| Formula | Case | Theory | Remark | Result |
|---|---|---|---|---|
| CH3C(C)CH3/Ru(10-11) | - | rev-vdW-DF2 | this method missed its lab check | reaction energy of formation from gaseous CH4 and gaseous H2 2.06 eV |
| H* on Rh(111) with 2.0 pre-adsorbed CN* per nm² | 1.01 nm² cell | optB88-vdW//rev-vdW-DF2 | the same calculation in rev-vdW-DF2 missed its lab check on clean surfaces | H2(g)-referenced formation energy -0.42 eV; shift in adsorption energy vs. the clean surface (positive if weaker) 0.04 eV |
| Al(CH3)Cl/Cu(111) | - | rev-vdW-DF2 | this method missed its lab check | formation energy ΔEf with respect to solid aluminum and gaseous CH4, HCl and H2 -1.42 eV |
| Ni(CH3C(O)CC(CH3)O)(acac) adsorbed on Al/Ni-terminated NiAl(110) | acac: acetylacetonate | rev-vdW-DF2 | this method missed its lab check | formation energy ΔEf with respect to solid nickel and gaseous CH4, H2O and H2 8.78 eV |